formula, case, functional, remark, energy of the overall reaction per atom removed [eV]
clean amorphous Al2O3 surface, "reaction Al* + 3 HCl(g) + TMEDA(g) → Al vacancy holding 3 H + AlCl3(TMEDA)(g) (TMEDA = tetramethylethylenediamine) at a top Al atom (originally bonded to 3 O), surface unit cell of 1.11 nm²", HSE06-D3(BJ)//r2SCAN+rVV10, not checked against measurements; one patch of a glass that a learned potential made, -3.86
amorphous HfF4, "reaction Hf* + 4 F* + 2 HNMe2(g) → Hf vacancy + HfF2(NMe2)2(g) + 2 HF(g) at a top Hf atom (originally bonded to 6 F), surface unit cell of 1.39 nm²", RPBE//r2SCAN+rVV10, r2SCAN+rVV10 missed its lab check on which materials etch; one site of one small amorphous model, 3.15
amorphous AlF3, "reaction Al* + 3 F* + H2(g) → Al vacancy + AlHF2(g) + HF(g) at a top Al atom (originally bonded to 5 F), surface unit cell of 1.39 nm²", rev-vdW-DF2//r2SCAN+rVV10, r2SCAN+rVV10 missed its lab check on which materials etch; one site of one small amorphous model, 5.20
chlorinated monoclinic HfO2(-111) surface at a Cl coverage of 9.2 nm⁻², "reaction Hf* + 4 Cl* + 3 Hhfac(g) → Hf vacancy + HfCl(hfac)3(g) + 3 HCl(g) at a top Hf atom (originally bonded to 4 O and 3 Cl), surface unit cell of 1.31 nm²", RPBE//r2SCAN+rVV10, r2SCAN+rVV10 missed its lab check on which materials etch; includes the strain of a crowded layer; may include a rearrangement of the surface, -2.23